| Formula | Symmetry | Functional | Formation energy per atom [eV/atom] |
|---|---|---|---|
| Hf2Ti2VN5 | I4/mmm | PBE | -1.6 |